Calculated properties

formula & case & functional & basal-plane ρ$_e$-ph at 300 K [μΩ·cm] & c-axis ρ$_e$-ph at 300 K [μΩ·cm] & electron-phonon interaction constant lambda & electronic MFP λ$_e$ (T = 300 K) [nm] \\
\hline
WC-type MoP & +0.5% biaxial strain in the (0001) plane & PBEsol & 11.67 & 8.498 & 0.267 & 11.00 \\